Calculated properties

Crystal & Space group & Method & Remark & Result \\
\hline
Sc4InN5 & C2/m & SevenNet-l3i5 (machine-learned potential) & - & shear modulus (VRH average) 115.2 GPa; VRH Young's modulus 287.5 GPa; ν (Hill average) 0.248; aggregate compressional wave velocity VP 8.187 km s⁻¹; polycrystalline transverse sound velocity 4.742 km s⁻¹; elastic Debye temperature θD 687.9 K \\
TiMoS4 & P-6m2 & GFN1-xTB (tight binding) & doubtful: it relaxed to a cell whose proportions differ from the given one's by over 8% & shear modulus (VRH average) 18.72 GPa; VRH Young's modulus 50.37 GPa; C11 139.1 GPa; C12 49.68 GPa; C13 15.11 GPa \\
Ga4AlIn3Sb8 & R3m & MACE-MPA-0 (machine-learned potential) & - & shear modulus (VRH average) 21.82 GPa; VRH Young's modulus 56.51 GPa; C11 80.71 GPa; C12 30.86 GPa; C13 25.53 GPa; C33 87.67 GPa \\
FeCoB2 & Cc & MACE-MPA-0 (machine-learned potential) & - & shear modulus (VRH average) 150.1 GPa; VRH Young's modulus 377.7 GPa; highest Gamma-point phonon wavenumber of the calculated cell 737.3 cm^-1; configurational energy (P21/m ordering taken as zero) -0.043 meV per atom; ν (Hill average) 0.258; aggregate compressional wave velocity VP 7.935 km s⁻¹ \\